ilmenite magnesium titanate, (0001) face, 18.5 Å thin film | DFT (PBEsol) | valence band maximum below the vacuum level 5.9 eV
lithium manganese arsenate (LiMnAsO4) (space group Pnma, #62) | DFT (r2SCAN) (remark: not the ground state) | magnetic moment per atom 0.7 μ_B/atom
L10 CuNi (space group P4/mmm, #123), (1 1 0) face, 12.2 Å thin film | DFT (PBEsol) (remark: doubtful) | D(E) averaged from about 0.2 eV below to about 0.2 eV above E_F 1.319 states/eV per atom
BaCaTiNbO6 (space group P4mm, #99) | DFT (r2SCAN) (remark: doubtful: it includes the strain energy of another functional's geometry) | enthalpy of formation -3.2 eV/atom
ordered CuIn0.5Al0.5O2 (space group R-3m, #166) | RPBE+D3 (remark: doubtful: it includes the strain energy of another functional's geometry) | enthalpy of formation -1.5 eV/atom
LiAuSn2 (space group P-3m1, #164) | DFT (PBEsol) | D(E) averaged from about 0.2 eV below to about 0.2 eV above E_F 0.354 states/eV per atom | average electron speed at the Fermi level 9.885 10⁵ m/s
Mg2ZnO3 (space group P2/m, #10), Au-on-Zn substitution, substitution level 1/8 | DFT (r2SCAN) | substitution energy 5.3 eV
CuGaI4 (space group C2/m, #12) | DFT-LDA | enthalpy of formation -0.7 eV/atom
ordered WS1.25Se0.75 (space group P3m1, #156), Cl-on-S substitution (site 4 of 5), substitution level 1/15 | PBE+D3(BJ) (remark: doubtful) | total spin moment m_s of the cell 0.351 Bohr magnetons | largest atomic spin magnetic moment 0.062 Bohr magnetons
sodium orthothioborate (Na3BS3) (space group C2/c, #15) | LDA+SOC | calculated electronic band gap 2.4 eV
HgAg3 (space group Pm-3m, #221) | LDA (VWN)+SOC | D(E) averaged from about 0.2 eV below to about 0.2 eV above E_F 0.254 states/eV per atom | average electron speed at the Fermi level 12.80 10⁵ m/s
SnPt2Se6 (space group C2/m, #12) | DFT-LDA (remark: doubtful: it includes the strain energy of another functional's geometry) | enthalpy of formation -0.4 eV/atom
ordered AlP0.5As0.5 (space group R3m, #160), (11-20) face, 5.9 Å thin film | DFT-LDA | calculated electronic band gap 0.3 eV
B1 zinc oxide, (1 1 0) face, 15.1 Å thin film | SCAN | EA 4.8 eV [lab value: ZnO (P63mc): electron affinity = 4.3 eV (n-type)]
TaWS4 (space group Cm, #8), 2D form, number of layers: 3 | rev-vdW-DF2 | cleavage energy E_cl 0.5 J/m^2
Sc3InSi4O14 (space group C2) | SevenNet-l3i5 (machine-learned potential) | enthalpy of formation -2.9 eV/atom